mBEEF predicts that ScAg2Ga2 (I4/mmm) (remark: doubtful: it relaxed to a cell whose proportions differ from the given one's by over 8%) has a calculated band gap of 0.00 eV.
HSE06 predicts that Zr3Te (Pm-3n) has a calculated band gap of 0.00 eV.
HSE06 gives AlPtNiZn (I-4m2) a calculated band gap of 0.00 eV.
mBJ predicts that Te (P3_121) has a calculated band gap of 0.72 eV. As measured, it has a band gap of 0.33 eV (hexagonal).
HSE06 gives D022 VPt3 (I4/mmm) (+3% biaxial strain in the (100) plane) a calculated band gap of 0.00 eV.
HISS+SOC predicts that Ba2SrNSb (P4/mmm) (at the lattice parameters of Ba2SrNBi) has a calculated band gap of 0.62 eV.
DSH predicts that NaYO2 (P6_3/mmc) (-2% strain applied along the [11-20] axis) has a calculated band gap of 7.28 eV.
SCAN predicts that ordered Sc0.5In0.25Ga0.25N (Cmmm) ((100) in-plane biaxial strain of +3.6%) has a calculated band gap of 0.17 eV.